First-principles data

Within r2SCAN+rVV10, C₂₀H₂₈Ag₂N₄O₁₀S₂ (space group P-1) is found to have a 11 component of the elastic stiffness tensor in Voigt notation of 21.5 GPa, a 12 component of the elastic stiffness tensor in Voigt notation of 11.9 GPa, a 13 component of the elastic stiffness tensor in Voigt notation of 14.2 GPa, a 22 component of the elastic stiffness tensor in Voigt notation of 29.0 GPa, a 23 component of the elastic stiffness tensor in Voigt notation of 12.3 GPa and a 33 component of the elastic stiffness tensor in Voigt notation of 37.4 GPa.
Within r2SCAN+rVV10 shifted to the HSE06 gap, Br₆CuI₂Rb (space group P-1) is found to have a refractive index at 589 nm in a direction 31° from the a axis of 0.78, a principal refractive index at 589 nm (axis inclined 60° to c) of 1.75 and a refractive index at 589 nm for light polarized at 38° to b of 2.77.
Within r2SCAN+U, AgCo₂F₈Ga (space group C2/m) is found to have a Ga 4p orbital occupancy per atom of 0.5, a mean energy of the filled gallium 4p states measured from the valence band edge of -6.80 eV, a F 2p orbital occupancy per atom of 5.7 and a mean energy of the filled fluorine 2p states measured from the valence band edge of -5.29 eV.
Ca₂In₆Pt (space group P-3m1) was studied in r²SCAN, where its modulus of rigidity equals 14.8 GPa, its Young's modulus of elasticity equals 40.9 GPa, its Poisson's ratio ν equals 0.38, its calculated density equals 7.18 g cm⁻³, its modulus of hydrostatic compression equals 57.1 GPa and its universal elastic anisotropy index equals 0.55.
Ag₅Al₅Mg₂ (space group Pmmm) was studied in r²SCAN, where its Ag-4d N(EF) per eV per Ag atom equals 0.052 and its Al-3p N(EF) per eV per Al atom equals 0.37.
Within r²SCAN, CoRh₄TiZn₂ (space group P4/mmm) is found to have a heat of formation of -0.53 eV atom⁻¹.
Within r²SCAN, BaOSeZn (space group P3m1) is found to have an average volume of barium atoms by Bader partitioning of 26.6 Å³, an average volume of zinc atoms by Bader partitioning of 14.3 Å³, an average volume of oxygen atoms by Bader partitioning of 16.7 Å³ and an average volume of selenium atoms by Bader partitioning of 34.3 Å³.
LaMo₄O₁₄Y₃ (space group P-1) was studied in r2SCAN+U, where its B/G ratio equals 2.11, its longitudinal wave velocity equals 7.21 km s⁻¹, its transverse acoustic velocity equals 3.89 km s⁻¹, its mean sound speed equals 4.34 km s⁻¹, its θ_Debye equals 553 K and its minimum lattice thermal conductivity κ_min equals 1.5 W/m-K.